| compound | space group | method | calculated smallest direct gap [eV] |
|---|---|---|---|
| FeNaO6Se2 | P21/c, monoclinic | DFT-HSE06 | 3.22 |
| Ga2MgTe4 | R-3m, rhombohedral | DFT-HSE06 | 0.62 |
| Mg2GeSiP4 | Pc | DFT-HSE06 | 2.49 |
| AuGaTe4Zn2 | I-42m, tetragonal | DFT-HSE06 | 1.33 |